HSE06 run on m-HfO2, oxygen-tin pair (O_i–Sn_Hf), charge +1, spin 1/2, about C1 symmetry, nucleus: O with 1 Sn at 2.03 Å, 2 Hf at 2.08 to 2.13 Å and 1 O at 2.32 Å, 2.32 Å from the atom with the most spin finished: integrated p spin density inside the atomic PAW sphere = 0.060 electrons
HSE06 run on corundum (Al2O3), vacancy-calcium pair (Vac_O–Ca_Al), charge +2, spin 1/2, about C1 symmetry, nucleus: O with 3 Al at 1.89 to 2.02 Å and 1 Ca at 2.78 Å, with the most spin finished: integrated p spin density inside the atomic PAW sphere = 0.641 electrons
HSE06 run on monoclinic ZrO2, cadmium incorporated on the zirconium sublattice, charge -1, spin 1/2, about C1 symmetry, nucleus: O with 2 Zr at 2.10 to 2.15 Å, 1 O at 2.39 Å and 1 Cd at 2.48 Å, with the most spin (remark: this charge is never the stable one) finished: integrated p spin density inside the atomic PAW sphere = 0.600 electrons